First-principles data

According to r²SCAN+SOC, intermetallic CrMn2Ga (space group No. 225) (+2.4% biaxial strain parallel to (001), zero out-of-plane strain) (remark: doubtful: the run may have ended in a false, metastable or unconverged electronic or spin state) has a density of states within about 0.2 eV of the Fermi level of 0.882 states/eV per atom, a largest spin moment on one atom of 3.787 μB and a largest orbital moment on one atom, in size of 0.021 μB.
According to DD-PBE0, KNaLiAlH6 (space group F-43m) has a theoretical band gap of 4.68 eV.